First-principles data

At the HSE06-D3(BJ)//r2SCAN+rVV10 with a ωB97M-V cluster correction level, the etch step (*O)3Si(OH) + HF(g) + H2O(g) → (*O)3SiF + H2O(g) + H2O(g) (HF replacing OH, with H2O as the proton's relay) on SiO$_2$ (amorphous, free surface OH: 1.4 nm⁻²) (at the Si that starts bonded to O at 1.62, O at 1.63, O at 1.65 and O at 1.66 Å, whose 1.62 Å bond breaks, 1.45 nm² cell) (remark: r2SCAN+rVV10 missed its lab check on barriers; one patch of a glass that a learned potential made; one site of one small amorphous model; the surface is metastable, as it has a lower form) shows a ΔE‡ relative to the adsorbed reactants of 0.70 eV, a ΔE$_{TS}$ vs. isolated reactants of -0.49 eV, a reverse activation barrier with respect to the adsorbed final state of 0.57 eV and a largest forward energy span between any two states of the reaction profile, including desorption of 0.82 eV.

At the HSE06-D3(BJ)//r2SCAN+rVV10 with a CCSD(T) cluster correction level, the reaction SiH3Cl(g) → SiH2Cl* + H* (dissociative adsorption) at the two atoms of the upper terrace's last dimer (bare Si and bare Si) on stepped silicon (001)-(2×1) surface, rebonded SB edge structure, all other surface sites capped by H (4.73 nm² cell) (remark: r2SCAN+rVV10 missed its lab check on barriers) shows a forward reaction barrier from the adsorbed state of 0.52 eV, an energy of the transition state above the separated reactants of 0.16 eV, an activation energy of the reverse reaction of 2.37 eV and an overall barrier height, largest energy difference between any state and a later, higher one of 0.52 eV.

At the r2SCAN+rVV10 level, the reaction SiHCl2* → SiHCl* + Cl* (decomposition of an adsorbed fragment; the group's Cl moves to a surface Ge atom that is three or more bonds from its site, and its Si atom bonds to a surface Ge atom that is two bonds from its site) at the two atoms of one dimer (Ge-SiHCl2 and Ge-H) on otherwise adsorbate-free Ge(001)-(2×1) (2.56 nm² cell) (remark: this method missed its lab check on barriers; a state with two lone dangling bonds may have a lower, spin-polarized form; the reference surface relaxed to a lower form) shows an energy barrier of 1.23 eV and an activation energy of the reverse reaction of 0.73 eV.

At the r2SCAN+rVV10 level, the etch step (*Ge)2(*GeH)Si(OH) + HF(g) + HF(g) → (*Ge)2SiF(OH) + *GeH2 + HF(g) (HF breaking the Si-Ge dimer bond, with a second HF as the proton's relay) on Si$_{0.5}$Ge$_{0.5}$(100) with each Si–Ge dimer capped by OH at Si and H at Ge, alternating sides along the row (at the Si that starts bonded to O at 1.66, Ge at 2.39, Ge at 2.39 and Ge at 2.46 Å, whose 2.46 Å bond breaks, 1.22 nm² cell) (remark: this method missed its lab check on barriers; a higher saddle may lie on the way; one random arrangement of the alloy) shows a ΔE‡ relative to the adsorbed reactants of 1.54 eV, a ΔE$_{TS}$ vs. isolated reactants of 0.11 eV and a reverse activation barrier with respect to the adsorbed final state of 2.03 eV.